DFT results

compound & space group & system & theory & remark & maximum zone-center phonon frequency (no LO-TO splitting) [1/cm] \\
\hline
Ba2TaO4 & I4/mmm & at 2 GPa & SevenNet-0 (machine-learned potential) & without LO-TO splitting & 476 \\
rhombohedral SnGe2Sb2Te6 & R3m, #160 & under 4 GPa pressure & r2SCAN+rVV10 & without LO-TO splitting & 194 \\
ScTiZr6Cu4 & I4mm & +1.2% biaxial strain in the (001) plane & SevenNet-l3i5 (machine-learned potential) & without LO-TO splitting & 204 \\
InScO2 & R-3m & - & SG4 & without LO-TO splitting & 597 \\
tetragonal Y2GaAlC & P4/mmm, #123 & - & PET-OMat-S (machine-learned potential) & without LO-TO splitting & 806 \\
rhombohedral ordered InSe0.75S0.25 & R3m, #160 & under 1.5 GPa pressure & PET-MAD-S 1.6+D3(BJ) (machine-learned potential) & without LO-TO splitting & 284 \\
In4AsBi3 & R3m & on the lattice of Ga4AsBi3 & SevenNet-l3i5 (machine-learned potential) & without LO-TO splitting & 215 \\
tetragonal Nb2MoCo & P4/mmm, #123 & uniaxial strain ∥ [001]: +3.6% & DFT-r2SCAN & without LO-TO splitting & 238 \\
hexagonal ordered Mo0.25W0.75Te2 & P-6m2, #187 & - & r2SCAN+rVV10 & without LO-TO splitting & 278 \\
Al2BiSbTe4 & P2/m & at 3 GPa & DFT-PBEsol & without LO-TO splitting & 272 \\
cubic TiCu3 & Pm-3m, #221 & - & optB88-vdW & without LO-TO splitting & 222 \\
monoclinic ZnN6 & P21/c, #14 & +1.5% equibiaxial strain in (100) & rVV10 & doubtful: the cell may not be fully relaxed; without LO-TO splitting & 2177 \\
In5Al3As8 & R3m & - & DFT-PBEsol & without LO-TO splitting & 364 \\
1T-HfSe2 & P-3m1 & +3.6% shear strain between [1-100] and [11-20] & r2SCAN+D3(BJ) & without LO-TO splitting & 223 \\
trigonal NbTaSnSe6 & P3m1, #156 & - & r2SCAN+rVV10 & without LO-TO splitting & 291 \\
tetragonal TiGeO4 & I-4m2, #119 & - & SG4 & without LO-TO splitting & 741 \\